DFT results

crystal, symmetry, theory, remark, formation energy referenced to the C2/m phases of Au4Ag2Li3 and Au4Ag2Cd3 [meV/atom]
Au4Ag2LiCd2 intermetallic, "Cm, no. 8", LDA, doubtful: it includes the strain energy of another functional's geometry, -9.458
Au4Ag2Li2Cd intermetallic, "C2/m, no. 12", LDA, doubtful: it includes the strain energy of another functional's geometry, -10.22